Simulation summary

formula  case  functional  remark  infrared intensity I$_{⊥}$ (per cell, field perpendicular to the surface plane) [km/mol]
hydroxylated (101) face of α-cristobalite SiO$_{2}$ with 4.9 OH nm⁻² present as single silanols  band of the O-H stretch of OH bonded to Si (mixed with the O-H stretch of OH bonded to B and Hf; 2 modes per cell) at the reacting site after the step B-O-H* + HfCl4 → B-O-HfCl3* + HCl (earlier: BCl3 binds at O-H and loses Cl as HCl, then H2O replaces the grafted group's Cl with OH, releasing HCl (twice)), 1.6 nm² cell  r²SCAN+rVV10  not checked against measurements; the product may have lower forms  13